Simulation summary

Q: What does PBEsol give for Sr2HfTiO6 (P4/mmm) (P = 5 GPa)?
A: The onset of strong absorption (10 per μm) is 3.228 eV, the reflectance at 589 nm is 18.24 %, the refractive index at 589 nm is 2.491, the extinction coefficient at 589 nm is 0.003, the refractive index at 193 nm is 2.583 and the extinction coefficient at 193 nm is 0.897.

Q: What does PBE0 give for Rb2Ag2TiSe4 (C222)?
A: The onset of strong absorption (10 per μm) is 3.692 eV, the reflectance at 589 nm is 15.48 %, the refractive index at 589 nm is 2.298, the extinction coefficient at 589 nm is 0.000, the refractive index at 193 nm is 1.701 and the extinction coefficient at 193 nm is 0.886.